First-principles data

- RbCO2 in Pbam, (010) surface, 5.6 Å film: HSE06 theoretical band gap Eg 0.0 eV
- In4Se3S in P2/m, monoclinic, atomically thin sheet, 2 monolayers: LDA electron effective mass m* 0.17 m_0
- Ta2Se in P4/nmm, tetragonal, substitutional antimony on the tantalum site (13-fold site), 6.25% Sb doping: vdW-DF-cx (remark: doubtful: the average over energy may be far from the value at the Fermi level itself, and can even change the other way) N(E) within ~0.4 eV of EF 0.449 states/eV per atom
- Sn3S2Se4, sheet: PBEsol electron effective mass m* 0.33 m_0